Computed values

| crystal | symmetry | system | functional | remark | electron affinity χ [eV] |
|---|---|---|---|---|---|
| SnPb4S3Se2(010) slab | Imm2, No. 44 | 11.9 Å film | EV93 | - | 2.39 |
| Cu2CdGeSe4 | Pmn21 | (010) surface, 13.7 Å film | PBEsol+D3(BJ) | - | 4.64 |
| MnBa2B2O6(010) slab | C2/m, No. 12 | 8.0 Å film | PBEsol | not the ground state | 2.30 |
| Mo2SSe2Te | - | Va_{Se} (q = 0) center (site 1 of 2) in a sheet, 36-atom cell | LDA | doubtful | 4.17 |